At the r²SCAN linear response level, CsTiCl4 [P4/mmm] shows a width of the magnon spectrum calculated by linear response of 71 meV, a θCW (linear response) of -134 K and a spin-wave velocity (linear response) of 37.2 km/s.

According to r²SCAN linear response, LuFeO3 [R3c] has a width of the magnon spectrum calculated by linear response of 98 meV, a θCW (linear response) of -791 K and a spin-wave velocity (linear response) of 34.6 km/s.

At the r²SCAN linear response level, CaCoN [P4_2/mmc] shows a width of the magnon spectrum calculated by linear response of 523 meV, a θCW (linear response) of -733 K and a spin-wave velocity (linear response) of 183.7 km/s.

At the r²SCAN linear response level, KCu(CO3)F [Pmc2_1] shows a width of the magnon spectrum calculated by linear response of 137 meV, a θCW (linear response) of -199 K and a spin-wave velocity (linear response) of 81.0 km/s.

According to r²SCAN linear response, TlCuO3 [R3c] has a width of the magnon spectrum calculated by linear response of 397 meV, a θCW (linear response) of -674 K and a spin-wave velocity (linear response) of 134.4 km/s.

According to r²SCAN linear response, thiospinel CoRh2S4 [Fd-3m] has a width of the magnon spectrum calculated by linear response of 66 meV, a θCW (linear response) of -265 K and a spin-wave velocity (linear response) of 31.2 km/s. In the lab, CoRh2S4 (Fd-3m) shows a Curie-Weiss temperature of -400 K (spinel, Curie-Weiss range 450-800 K).

At the r²SCAN linear response level, TlFeO2 [Ima2] shows a width of the magnon spectrum calculated by linear response of 168 meV, a θCW (linear response) of -1402 K and a spin-wave velocity (linear response) of 53.3 km/s.

According to r²SCAN linear response, Ca2CuO3 (dicalcium cuprate) [Cmcm] has a width of the magnon spectrum calculated by linear response of 443 meV, a spin-wave velocity (linear response) of 226.9 km/s and a mean-field Néel temperature T_N from linear-response theory of 491 K.

At the r²SCAN linear response level, RbFeZnAs2 [I-4m2] shows a width of the magnon spectrum calculated by linear response of 181 meV, a θCW (linear response) of -1071 K and a spin-wave velocity (linear response) of 77.9 km/s.

According to r²SCAN linear response, BaFe2AsTe2 [Cmcm] has a width of the magnon spectrum calculated by linear response of 344 meV, a θCW (linear response) of -1097 K and a spin-wave velocity (linear response) of 89.6 km/s.

According to r²SCAN linear response, KAgNi2F6 [P4/mmm] has a width of the magnon spectrum calculated by linear response of 115 meV, a θCW (linear response) of -424 K, a spin-wave velocity (linear response) of 40.3 km/s and a mean-field Néel temperature T_N from linear-response theory of 417 K.

According to r²SCAN linear response, Li2MnN2 [Ibam] has a width of the magnon spectrum calculated by linear response of 526 meV, a θCW (linear response) of -2089 K and a spin-wave velocity (linear response) of 200.1 km/s.

At the r²SCAN linear response level, TiCl2 (titanium dichloride) [C2/c] shows a width of the magnon spectrum calculated by linear response of 215 meV, a θCW (linear response) of -218 K and a spin-wave velocity (linear response) of 10.7 km/s.

According to r²SCAN linear response, CaTcO3 [Pm-3m] has a width of the magnon spectrum calculated by linear response of 261 meV, a θCW (linear response) of -1138 K and a spin-wave velocity (linear response) of 89.7 km/s.

At the r²SCAN linear response level, Sr3Ni2O5Cl2 [I4/mmm] shows a width of the magnon spectrum calculated by linear response of 233 meV, a θCW (linear response) of -293 K and a mean-field Néel temperature T_N from linear-response theory of 439 K.

According to r²SCAN linear response, CsYMnS3 [Cmcm] has a width of the magnon spectrum calculated by linear response of 33 meV, a θCW (linear response) of -351 K and a spin-wave velocity (linear response) of 20.3 km/s.

According to r²SCAN linear response, Pb2VTcO6 [P4/mbm] has a width of the magnon spectrum calculated by linear response of 268 meV, a θCW (linear response) of -878 K, a spin-wave velocity (linear response) of 77.4 km/s and a mean-field Néel temperature T_N from linear-response theory of 1102 K.

According to r²SCAN+U linear response, Y3Fe5O12 [Ia-3d] (transition: Curie) (remark: probably too high) has a width of the magnon spectrum calculated by linear response of 104 meV.

According to r²SCAN linear response, MoBrCl2 [Cmcm] has a width of the magnon spectrum calculated by linear response of 134 meV and a spin-wave velocity (linear response) of 64.3 km/s.

According to r²SCAN linear response, Ca3Fe2O5Br2 [Imm2] has a width of the magnon spectrum calculated by linear response of 141 meV, a θCW (linear response) of -1243 K and a spin-wave velocity (linear response) of 51.0 km/s.

At the r²SCAN linear response level, Na5Co2S4Br [I4mm] shows a width of the magnon spectrum calculated by linear response of 91 meV, a θCW (linear response) of -490 K, a spin-wave velocity (linear response) of 42.6 km/s and a mean-field Néel temperature T_N from linear-response theory of 490 K.

According to r²SCAN linear response, CaFeO2 [P-42_1m] has a width of the magnon spectrum calculated by linear response of 79 meV, a θCW (linear response) of -529 K and a spin-wave velocity (linear response) of 30.6 km/s.

At the r²SCAN linear response level, Ac3BiFe4O12 [Pm] shows a width of the magnon spectrum calculated by linear response of 108 meV, a θCW (linear response) of -882 K and a spin-wave velocity (linear response) of 38.8 km/s.

At the r²SCAN linear response level, CaFe2Se4 [Cmmm] shows a width of the magnon spectrum calculated by linear response of 152 meV, a θCW (linear response) of -1247 K, a spin-wave velocity (linear response) of 74.7 km/s and a mean-field Néel temperature T_N from linear-response theory of 1274 K.